Calculated properties

Task: estimate the HSE06 on r2SCAN geometries result for a Ga atom (bonded to 5 O at 1.88 to 2.00 Å) in InGaZnO4 in the amorphous phase (defect-free, melt-quenched sample 3) (remark: such values missed their lab check; a learned potential made the glass).
Answer: ⁷¹Ga quadrupole coupling constant (C_Q) -7.5 MHz